Calculated properties

- H₂O₂* → 2 OH* on O-precovered Mo(110) (10.7 O/nm²), 1.12 nm² cell: RPBE//rev-vdW-DF2 (remark: an adsorbed state may be short-lived; the layer has a lower arrangement that the search missed; no saddle, as the path falls straight to the products) forward barrier on the proposed reaction coordinate, measured from the adsorbed reactant 0.11 eV
- monoclinic HfO₂ (P2₁/c), S_O–Ba_Hf complex, charge -1, spin 1/2, on the O site with 3 Hf at a mean 2.08 Å, about C1 symmetry, nucleus: Hf with 7 O at 2.05 to 2.29 Å, 3.39 Å from the atom with the most spin: DFT-HSE06 (remark: this charge is never the stable one) atomic spin population (Voronoi partitioning) -0.005 electrons, d-projected spin magnetization within the atom's PAW sphere -0.005 electrons
- In-Ga-Zn oxide (amorphous, 2:1:2 metal atomic ratio), Zn atom (bonded to 4 O; 3.85 Å from the defect) at interstitial H (charge -1; as a hydroxyl; nearest metals In at 2.6 Å, In at 2.6 Å, Zn at 2.8 Å, In at 2.9 Å and Zn at 3.1 Å): LAK on r2SCAN geometries (remark: such values missed their lab check; a learned potential made the glass; it may ionize in a larger cell; metals trap two of the electrons, and in HSE06 such forms are almost never as stable as charge +1) ⁶⁷Zn quadrupolar coupling constant C_Q -24.6 MHz
- h-BN (P6₃/mmc), B_N–Al_B complex, at the measured lattice, charge -1, spin 1/2, about Cs symmetry, nucleus: N with 3 B at 1.43 to 1.47 Å, 2.51 Å from the atom with the most spin, mean of 2 alike: DD-PBE0 on HSE06 geometries isotropic hyperfine parameter A_iso of ¹⁴N 10.4 MHz, nitrogen-14 anisotropic hyperfine parameter (A∥ − a)/2 1.87 MHz, e²Qq/h (¹⁴N) 0.52 MHz, atomic spin population (Voronoi partitioning) 0.035 electrons